First-principles data

We ran HSE06 at r²SCAN's lattice on a pair made of a F-on-O substitution and a C-on-O substitution (F_O–C_O) in bixbyite diindium trioxide [Ia-3] (q = -1, point group C1) and found that its mean distance from C to 4 In neighbours (for the defect's C) is 2.128 Å and its mean distance from F to 2 In neighbours (for the defect's F) is 2.210 Å.